Al7GaN8 (space group Cm, monoclinic), Zn at an interstitial site (Zn(i)), an ordered alloy / DFT-HSE06 / shortest Zn–N separation, defect charge +2 1.89 Å / shortest Zn–N separation, defect charge 0 1.95 Å / shortest Zn–N separation, defect charge -2 1.90 Å